tetragonal Al3Cr (I4/mmm, #139), -2% uniaxial strain along [001] / LDA (remark: not the ground state) / energy relative to the unstrained cell 3.033 meV/atom / uniaxial stress, positive in tension -3.359 GPa
rhombohedral CaCu2Ga (R-3m, #166), on the lattice of CaCu2Al / MACE-MPA-0 (machine-learned potential) / elastic constant C44 14.04 GPa / Poisson's ratio (Hill average) 0.264 / longitudinal speed of sound in a polycrystal 4.068 km/s / transverse speed of sound in a polycrystal 2.304 km/s / elastic Debye temperature 282.8 K
Pd5Ag2Te (I4mm), +2.4% uniaxial strain along [001], other dimensions held / SevenNet-0 (machine-learned potential) / energy relative to the unstrained cell 4.690 meV/atom / uniaxial stress, positive in tension 3.580 GPa
Rb3ClBr2 (P-3m1) / LDA / hole mass (harmonic mean over directions) 1.416 m_e
rhombohedral BiPb2Se6Ti (R-3, #148) / PBEsol (remark: doubtful: the average over energy may be far from the value at the Fermi level itself, and can even change the other way) / density of states within about 0.2 eV of the Fermi level 0.498 states/eV per atom
trigonal S2Te4Zr3 (P3m1, #156) / r2SCAN+rVV10 / density of states within about 0.2 eV of the Fermi level 0.148 states/eV per atom
rutile SnO2 (P42/mnm) / vdW-DF3-opt1 / calculated band gap 1.02 eV; vs measured: band gap = 3.6 eV (n-type)
tetragonal BaIrPdSi2 (I-4m2, #119) / PET-OMat-S (machine-learned potential) / formation energy -0.70 eV per atom
cubic AsCl6Cs (F-43m, #216) / r²SCAN (remark: doubtful) / hole mass (harmonic mean over directions) 2.550 m_e
monoclinic Al7CoCu6 (P2/m, #10) / r2SCAN+rVV10 (remark: doubtful: the k-mesh, or the interpolation on it, may be too coarse) / density of states within about 0.4 eV of the Fermi level 0.236 states/eV per atom
rhombohedral La2Ni17 (R-3m, #166) / PET-OMat-S (machine-learned potential) (remark: without LO-TO splitting) / highest zone-center phonon 321 cm⁻¹
antifluorite Li2S (Fm-3m) / r²SCAN / Poisson's ratio (Hill average) 0.174 / longitudinal speed of sound in a polycrystal 7.312 km/s / transverse speed of sound in a polycrystal 4.592 km/s / elastic Debye temperature 602.6 K
cubic CsH6MnNa (F-43m, #216) / PBEsol / lowest optical phonon at the zone centre (negative if imaginary) -346.8 cm⁻¹
monoclinic Fe4Pd2Pt3 (C2/m, #12) / HSE06 / magnetic moment 1.67 μB per atom
rhombohedral HfLu2MgO6 (R3, #146) / PBEsol / median energy of the optical transitions 9.040 eV
tetragonal MnO4Rb3 (I-42m, #121), at 2 GPa / HSE06 / lattice constant a 6.693 Å / lattice constant c 7.142 Å / density 3.897 g/cm³ / mean distance to the nearest neighbour 2.096 Å / shortest distance from Rb to its first shell of neighbours 2.691 Å / longest distance from Rb to its first shell of neighbours 2.956 Å
tetragonal CoFePd6 (P4/mmm, #123), -0.75% biaxial strain in the (001) plane / PBEsol / magnetic moment 0.89 μB per atom
monoclinic Fe3Ir2Ni3Pt4 (P2/m, #10) / PET-OMat-S (machine-learned potential) / lowest optical phonon at the zone centre (negative if imaginary) 74.88 cm⁻¹
B2 ErZn / r²SCAN / volume 21.8 Å³ per atom
monoclinic ZrSe3 (zirconium triselenide) (P21/m, #11), +2.25% shear strain between [010] and [100] / r2SCAN+D3(BJ) / calculated smallest direct gap 0.906 eV
monoclinic Al3B5N6Sb2 (Pm, #6) / r2SCAN+rVV10 / volume 13.1 Å³ per atom
tetragonal NbO4Tl3 (I-42m, #121) / DD-r2SCANH / calculated band gap 3.03 eV
tetragonal Ag2Cu2GaInSc2 (P-4m2, #115) / PBEsol / volume 16.5 Å³ per atom
rhombohedral AgBaGaMg (R3m, #160), +1.2% uniaxial strain along [0001] / PBEsol (remark: doubtful) / energy relative to the unstrained cell 0.510 meV/atom